First-principles data

1. borosilicate glass with four B to 15 Si (modelled as Si30B8O72), one He atom, at one cell's bottleneck, in a ring of 8 Si and 8 O atoms, centred 2.14 Å from the nearest atom of the undisturbed glass, closest contact He to O 2.36 Å: r2SCAN+rVV10 (remark: not checked against measurements; the glass is a bond-switching model) energy barrier for permeation from the gas phase to the highest saddle point on the most favourable path through the glass 0.19 eV, ETS − E_min for diffusion (TS: highest point of the easiest path through the glass, min: lowest-energy site) 0.24 eV, ΔE_ZPE for the barrier to permeation 0.04 eV